Calculations on an orthorhombic IrCo2Al(010) slab (Immm) (8.2 Å thick) with PBE yield an electronic DOS in a window of about ±0.2 eV centered on the Fermi energy of 1.064 states/eV per atom, a spin polarisation near the Fermi level of -48.81 % and a largest local magnetic moment (spin contribution) of 1.649 μB. With r²SCAN, we obtain for a beta-tungsten monoboride(001) slab (10.9 Å thick) an electronic DOS in a window of about ±0.2 eV centered on the Fermi energy of 0.560 states/eV per atom. Calculations on an orthorhombic ZrTiSi2(010) slab (Pmc21) (5.1 Å thick) with r²SCAN yield an electronic DOS in a window of about ±0.2 eV centered on the Fermi energy of 1.055 states/eV per atom. With PBEsol, we obtain for an α-titanium(0001) slab (20.9 Å thick) an electronic DOS in a window of about ±0.2 eV centered on the Fermi energy of 1.324 states/eV per atom. Calculations on a tetragonal PdAg3(100) slab (I4/mmm) (4.1 Å thick) with PBE (remark: doubtful) yield an electronic DOS in a window of about ±0.2 eV centered on the Fermi energy of 0.435 states/eV per atom. With optB86b-vdW, we obtain for rhombohedral bismuth (remark: doubtful) an electronic DOS in a window of about ±0.2 eV centered on the Fermi energy of 0.054 states/eV per atom. Calculations on a 2D sheet of 1T-platinum diselenide (P-3m1) (layer count 3) with LDA (remark: doubtful) yield an electronic DOS in a window of about ±0.2 eV centered on the Fermi energy of 0.191 states/eV per atom. With PBE, we obtain for a cubic MoSi(001) slab (P213) (4.9 Å thick) an electronic DOS in a window of about ±0.2 eV centered on the Fermi energy of 0.619 states/eV per atom. With PBE, we obtain for a hexagonal close-packed zirconium(11-20) slab (9.7 Å thick) an electronic DOS in a window of about ±0.2 eV centered on the Fermi energy of 1.107 states/eV per atom. Calculations on an orthorhombic PtNiSi2(010) slab (Pmc21) (17.4 Å thick) with PBEsol yield an electronic DOS in a window of about ±0.2 eV centered on the Fermi energy of 0.426 states/eV per atom. Calculations on MgLiSn (F-43m) with r2SCAN+D3(BJ) yield an electronic DOS in a window of about ±0.2 eV centered on the Fermi energy of 0.394 states/eV per atom and an average electron speed at the Fermi level of 8.777 10⁵ m/s. With PBEsol, we obtain for an orthorhombic Fe2Co(010) slab (Fmmm) (9.9 Å thick) an electronic DOS in a window of about ±0.2 eV centered on the Fermi energy of 0.846 states/eV per atom, a spin polarisation near the Fermi level of -43.26 % and a largest local magnetic moment (spin contribution) of 2.695 μB. Calculations on a cubic LiAg2Cd(110) slab (Fm-3m) (9.1 Å thick) with PBEsol (remark: doubtful) yield an electronic DOS in a window of about ±0.2 eV centered on the Fermi energy of 0.412 states/eV per atom. With optB88-vdW, we obtain for a (001) thin film of Ag2CuAl2 (film thickness ca. 9 Å, Miller indices {110} in the underlying tetragonal lattice, Ni substitution at the outermost Ag positions) an electronic DOS in a window of about ±0.2 eV centered on the Fermi energy of 0.369 states/eV per atom. Calculations on a (110) thin film of tungsten disilicide (WSi2) (film thickness ~11 Å) with PBE yield an electronic DOS in a window of about ±0.2 eV centered on the Fermi energy of 0.474 states/eV per atom. Calculations on tetragonal SnCuO2 (P4mm) with r2SCAN+D3(BJ) yield an electronic DOS in a window of about ±0.2 eV centered on the Fermi energy of 0.240 states/eV per atom and an average electron speed at the Fermi level of 5.087 10⁵ m/s. With LDA, we obtain for monoclinic BiInSb2Te6 (Cm) (remark: doubtful) an electronic DOS in a window of about ±0.2 eV centered on the Fermi energy of 0.078 states/eV per atom. With PBE, we obtain for MgSnCTe (R3m) an electronic DOS in a window of about ±0.2 eV centered on the Fermi energy of 0.176 states/eV per atom and an average electron speed at the Fermi level of 2.917 10⁵ m/s. With PBE, we obtain for a B20 nickel monosilicide(001) slab (P213) (6.7 Å thick) an electronic DOS in a window of about ±0.2 eV centered on the Fermi energy of 0.395 states/eV per atom. With revPBE, we obtain for a tetragonal Zr2AlN3(001) slab (I4/mmm) (6.7 Å thick) an electronic DOS in a window of about ±0.2 eV centered on the Fermi energy of 0.359 states/eV per atom. Calculations on an orthorhombic AuCuSn8(010) slab (C222) (18.3 Å thick) with PBEsol (remark: doubtful) yield an electronic DOS in a window of about ±0.2 eV centered on the Fermi energy of 0.500 states/eV per atom. With WC, we obtain for an α-titanium monoxide(100) slab (7.9 Å thick) an electronic DOS in a window of about ±0.2 eV centered on the Fermi energy of 0.691 states/eV per atom. Calculations on a (100)-oriented surface of tetragonal indium bismuthide (InBi) (P4/nmm) (14.7 Å thick) with LDA (remark: doubtful) yield an electronic DOS in a window of about ±0.2 eV centered on the Fermi energy of 0.519 states/eV per atom. With PBE, we obtain for a low-temperature Ni3Sn2(001) slab (4.1 Å thick) an electronic DOS in a window of about ±0.2 eV centered on the Fermi energy of 0.961 states/eV per atom.